Simulation summary

[MACE-MPA-0 (machine-learned potential)] kesterite Cu₂Se₄SnZn (space group I4̄), substitutional I on the Se site, 1 in 20: substitutional energy = 0.46 eV
[MACE-MPA-0 (machine-learned potential)] MoNbS₆W (space group P3m1), substitutional Se on the S site (site 1 of 6), 1 in 24 (remark: doubtful: it includes the strain energy of another functional's geometry): substitutional energy = 0.24 eV